Calculated properties

HSE06 on r2SCAN+rVV10 geometries gives rs-GaN doped with 6.25 cat.% Mg and compensated by V_N on 2.08% of the N sites (zero stress, one Ga45Mg3N47 special quasirandom structure (SQS)) (remark: not checked against measurements) a valence-band maximum relative to that of the wurtzite phase, aligned at the anions of 0.18 eV and an E_CBM − E_CBM(wurtzite), aligned at the anions of 0.01 eV.

ωB97M-V/SMD//B3LYP-D4 gives nucleophilic cleavage of the Si–O bond of Si(OH)3–OSn(OH)3, a molecular model of tin silicate, by the F⁻ ion in water (3 added explicit waters, c(etchant) = 1 mol/L, along the associative path) (remark: this method missed its lab check; includes the metal's uptake of water; the metal may hold too few waters; forms with a further bridge, which can be much lower, were left out) a ΔG of the product complex vs. separated reactants (25 °C) of -42.0 kJ mol⁻¹.

CCSD(T)//PBE0-D3(BJ) predicts that the gas-phase reaction WI6 → WI5 + I has a bond-breaking enthalpy at 298 K of 44.1 kJ mol⁻¹.

r2SCAN+rVV10 gives vacancy-compensated antipolar Pbca-HfO2 (6.25 cation% Al, 3.12 cation% Si, 1.56% of O sites vacant) (zero stress, one Hf29Al2SiO63 special quasirandom structure (SQS)) a mean net Bader charge of Al of 2.60 e, a mean net Bader charge of Hf of 2.73 e, a mean net Bader charge of Si of 3.30 e and a mean net Bader charge of O of -1.39 e.

DFT-r2SCAN predicts that diffusion of the Ni vacancy along the coincidence interface of NiAl(110) with Ru(0001) (matched at 8:15 surface cells, rotated by 30°, Ru strained by -0.2% and -2.2%) (remark: this method missed its lab check; an idealized interface) has a diffusion barrier along [001] of 2.09 eV.

r2SCAN ΔSCF on r2SCAN+rVV10 geometries predicts that an S atom (in C2H5S; bonded to C, and to 2 Hf of the surface) of the adsorbed product of the step OH* + EtSH → SEt* + H2O on hydroxyl-covered monoclinic HfO2(-111) with OH densities of 2.3 nm⁻² (terminal) and 2.3 nm⁻² (bridging) (adsorbate coverage of 0.76 per nm²) (remark: its lab check passed, but had no case like this; the product may have lower forms) has a S 2p3/2 core-electron binding energy (CEBE) from the adsorbate-free substrate's vacuum level on a scale anchored to one measured line of 166.56 eV.

DFT-r2SCAN predicts that the substitutional Ru-F pair (both on Cu sites) in cubic Cu (copper) (space group Fm-3m, No. 225) (108-site supercell, pair separation 4.34 Å, ideal site separation 4.37 Å, 1 common host neighbor) has a relaxation volume change ΔV_rel on pairing of -0.2 Å³, a largest shift in position of any host atom of 0.07 angstrom, a partial charge on ruthenium from Bader analysis of -0.25 e, a minimum Ru-Cu distance of 2.54 angstrom, an offset Δr(Ru) from the lattice site of 0.01 angstrom and a partial charge on fluorine from Bader analysis of -0.75 e.

HSE06 on r2SCAN+rVV10 geometries gives a free-standing (100) slab of monoclinic (P21/c) ZrO2 with 6 cation layers (biaxial strain ε = +1.5%, bare surfaces) (remark: this method missed its lab check; the k-mesh can miss a band edge) an ionisation potential from the bulk valence band maximum averaged over the two faces of 8.58 eV.

r2SCAN+rVV10 gives C (space group P63/mmc) (graphitic structure, in tension along [0001], other stresses relaxed) an interatomic distance for the most elongated C–C neighbor pair under 0% tensile strain of 1.417 angstrom, an interatomic distance for the most elongated C–C neighbor pair under 1% tensile strain of 1.417 angstrom, an interatomic distance for the most elongated C–C neighbor pair under 2.5% tensile strain of 1.418 angstrom, an interatomic distance for the most elongated C–C neighbor pair under 5% tensile strain of 1.418 angstrom, an interatomic distance for the most elongated C–C neighbor pair under 7.5% tensile strain of 1.418 angstrom and an interatomic distance for the most elongated C–C neighbor pair under 10% tensile strain of 1.418 angstrom.

DFT-r2SCAN predicts that an In atom (bonded to 5 O; 3.14 Å from the defect) at interstitial H (charge +1; as a hydroxyl; nearest metals Ga at 2.5 Å, Zn at 2.6 Å, In at 2.7 Å, In at 2.9 Å and In at 3.1 Å) in amorphous In-Ga-Zn oxide (In:Ga:Zn = 3:1:1) (remark: not checked against measurements; a learned potential made the glass; without the cell's charged background, about 0.2 eV higher per unit of positive charge; with the core hole its sign may differ) has an initial-state indium 1s core-electron binding energy minus its mean value in the film without defects of -0.26 eV and an initial-state In 1s core-level shift (CLS) from the same atom's binding energy in the pristine structure of 0.12 eV.

ωB97M-V//ωB97X-D3(BJ) gives the gas-phase dissociation SnMeF3⁻ → SnMeF2 + F⁻ (remark: not checked against measurements) a dissociation energy D_0 of 2.87 eV.

CCSD(T)//ωB97X-D3(BJ) predicts that the gas-phase ligand exchange TiBr4 + BCl3 → TiBr3Cl + BBrCl2 (remark: not checked against measurements) has an enthalpy of reaction at 298 K of 12.8 kJ mol⁻¹.

r2SCAN+rVV10 gives aluminum and gallium co-doped monoclinic ZrO2 (P21/c) on 6.25% and 6.25% of cation sites respectively, with 3.12% of O sites vacant for charge compensation (zero stress, one Zr28Al2Ga2O62 special quasirandom structure (SQS)) an orientationally averaged static dielectric constant, clamped cell of 18.8, a lowest eigenvalue of the clamped static dielectric tensor of 16.4, an intermediate principal static dielectric constant at constant strain of 19.2 and a highest principal static relative permittivity at constant strain of 20.8.

r2SCAN+rVV10 gives the reaction N-SiH2(NEt2)* + H → N-SiH2* + HNEt2 (ligand's removal by a hydrogen atom; following N-H* + SiH2(NEt2)2 → N-SiH2(NEt2)* + HNEt2; the grafted Si is bonded to one NH of the surface) on β-Si3N4(0001) bearing 6.0 NH2 groups and 6.0 NH groups per nm² (cell cross-section 1.50 nm² parallel to the surface) (remark: not checked against measurements) an E_ads before reaction (negative = bound) of -0.06 eV and a ΔE_rxn from the separated reactants to the separated products of -0.11 eV.

rev-vdW-DF2 gives the surface reaction Mo(NH3)Br4(ads) → Mo(NH3)Br3(ads) + Br(ads) on the Mo/N-terminated (001) plane of β-Mo2N (remark: further bonds break past the saddle) a Mo–Br distance in the transition state, breaking bond of 2.99 angstrom, a ν_imag of the transition state (magnitude, slab frozen) of 60 1/cm, a transition-state net Bader charge of the adsorbate of -1.14 e and a zero-point energy contribution to the forward activation barrier of -0.02 eV.

HSE06 on r2SCAN+rVV10 geometries predicts that monoclinic (P21/c) Hf0.5Zr0.5O2 with Al on 12.5% of the cation sites, Si on 6.25% of the cation sites and compensating vacancies on 3.12% of the O sites (stress-free, one quasi-random Hf13Zr13Al4Si2O62 cell) (remark: not checked against measurements) has a computed band gap (counting any defect levels) of 5.5 eV.

r2SCAN+rVV10 gives the band of the Zn-S stretch of SH bonded to Zn (2 modes per cell) on zinc-blende ZnS(110) with 1 ML of H2S (one per surface Zn), one-third dissociated into SH and H (cell covering 1.2 square nanometres) (remark: not checked against measurements) an infrared intensity I⊥ (per cell, field perpendicular to the surface plane) of 6.5 km/mol.

vdW-DF2 predicts that WCl6 adsorbed on Ru(0001), with a full layer of H in fcc hollows (coverage 0.99 per nm², intact) (remark: not checked against measurements) has an Ead (negative values indicate attraction to the surface) of -0.65 eV.

DFT-r2SCAN gives the (H_i + C_Si) complex in 4H-carborundum (4H polytype, charge +1, Cs symmetry, local vibrational mode: the 2nd highest of 6) (remark: may lie within the host's longitudinal optical band) a deuterium isotopic shift Δν in the harmonic approximation (D substituted for the defect H) of -6.0 1/cm, a ratio of harmonic wavenumbers before and after replacing the H atom in the defect with deuterium of 1.006 and a harmonic isotope shift ν(¹³C) − ν(¹²C) for substitution of the defect C atom of -15.4 1/cm.

DFT-PBEsol gives lattice diffusion of H in fcc Al (remark: the same calculation in r2SCAN missed its lab check) a migration barrier of the interstitial H of 0.17 eV.

rev-vdW-DF2 predicts that Mo(C2H5)Cl3* dissociation into MoCl3* and C2H5* on Mo(110) (remark: this method missed its lab check; a bond is so stretched that an adsorbate may be little more than its pieces; only an estimate, as no saddle converged; the top lies below the separated reactants or products) has an activation energy from the adsorbed reactant of 0.17 eV.

DFT (LDA) gives w-Al0.67Sc0.33N with 8.33% P on the anion sublattice (zero pressure, one Al32Sc16P4N44 SQS, single-domain state) (remark: the same calculation in r2SCAN+rVV10 missed its lab check) a piezoelectric coefficient d33 of 15.4 pm/V, a piezoelectric coefficient d31 of -5.7 pm/V, a piezoelectric coefficient d15 of -2.9 pm/V and a d33,f with in-plane substrate clamping, along c of 9.30 pm/V.

DFT-PBEsol gives Hf0.5Zr0.5O2:(Sc,Ta) in the polar Pca2₁ phase, on 3.12% and 3.12% of cation sites respectively (zero stress, one Hf15Zr15ScTaO64 special quasirandom structure (SQS)) an orientationally averaged static dielectric constant, clamped cell of 24.5, a static relative permittivity εr along the long axis a at constant strain of 21.5, a static dielectric constant along b at fixed strain of 27.0 and an ε33^S (static, polar axis c) of 24.9.

ωB97M-V//ωB97X-D3(BJ) predicts that gaseous LuF (name: lutetium monofluoride) has a proportion of Lu 6s character in the vertically ionised molecular orbital of 90 %, a proportion of the orbital vacated on vertical ionisation lying outside the occupied shells of the free atoms of 5 % and a √⟨r²⟩ of the orbital emptied upon vertical ionization of 2.0 angstrom.